Simulation summary

Formula & Space group & Case & Theory & Result \\
\hline
Ta$_{3}$W$_{2}$Mo$_{3}$ & R$\bar{3}$m, #166 & neutral $\mathrm{W_{Mo}}$ center, supercell of 32 atoms & HISS & density of electronic states g(E) within roughly 0.4 eV on either side of the Fermi level 0.486 states/eV per atom \\
L12 CrPt$_{3}$ & - & $\mathrm{Sb_{Cr}}$ center, site fraction 1/8 & N12 & density of electronic states g(E) within roughly 0.4 eV on either side of the Fermi level 1.125 states/eV per atom; near-E$_{F}$ spin polarization 55.15 %; largest local spin magnetic moment μ$_{spin}$ 2.724 μB \\